Simulation summary

Formula & Symmetry & Method & N 2p orbital occupancy per atom & VBM-referenced center of mass of the occupied N 2p partial DOS [eV] \\
\hline
Ca2BeN2 & I4/mmm & r²SCAN & 4.6 & -1.85 \\